With optB88-vdW//rev-vdW-DF2, we obtain for the Al(CH₃)₃F* fragmentation step giving Al(CH₃)₂F* + CH₃* on an Ru(0001) slab (remark: the same calculation in rev-vdW-DF2 missed its lab check; a bond is so stretched that an adsorbate may be little more than its pieces; a pose with a barely broken bond is lower; a reactant or product has no intact minimum) an intrinsic activation energy of the surface step, from the adsorbed reactant of 0.05 eV.
With RPBE//rev-vdW-DF2, we obtain for the reaction Mo((CH3)3CN)2(N(CH3)2)2* → Mo(CH3C(CH2)(CH3)N)((CH3)3CN)(N(CH3)2)2* + H* on Mo(110) precovered with 1.1 (CH3)3CN per nm² (simulation cell of 1.75 nm² in the surface plane) (remark: an adsorbed state may be short-lived; the reactant is unbound in this method, so this means little) an intrinsic activation energy of the surface step, from the adsorbed reactant of 0.96 eV.
With r²SCAN+rVV10//rev-vdW-DF2, we obtain for the reaction CCO* → C2* + O* on Ir(211) (remark: the same calculation in rev-vdW-DF2 missed its lab check) an intrinsic activation energy of the surface step, from the adsorbed reactant of 1.73 eV.
With r²SCAN+rVV10//rev-vdW-DF2, we obtain for the reaction Ti(C6H6)* → Ti* + C6H6* on Si-terminated C54-TiSi2(111) (remark: the same calculation in rev-vdW-DF2 missed its lab check; only an estimate, as no saddle converged) an intrinsic activation energy of the surface step, from the adsorbed reactant of 1.54 eV.
With rev-vdW-DF2, we obtain for the decomposition of adsorbed Rh(acac)3 to adsorbed Rh(acac)2 and adsorbed acetylacetonate on the rhodium (111) surface precovered with 5.1 oxygen atoms per square nanometer (1.57 nm² cell, acac: acetylacetonate) (remark: this method missed its lab check on clean surfaces' barriers; DFT didn't follow the whole path) an intrinsic activation energy of the surface step, from the adsorbed reactant of 1.13 eV.